Ru7W (#187)
functional: DFT (r2SCAN)
density of electronic states at εF: 0.76 per eV per atom